Computed values

| crystal | case | theory | remark | hafnium 4f7/2 core-electron binding energy shift (ΔCEBE) from the same level in the substrate [eV] |
|---|---|---|---|---|
| clean monoclinic HfO₂(1̄11) surface | surface Hf atom (bonded to 5 O, and to F of the adsorbate; 1.1 Å below the adsorbate-free surface's top heavy atom) beside reacted F2 (split into 2 × F (on Hf)), coverage 0.76 per nm² | HSE06 ΔSCF on r2SCAN+rVV10 geometries | its lab check passed, but had no case like this; other products may be lower; less sure for a transition metal in a compound | 0.26 |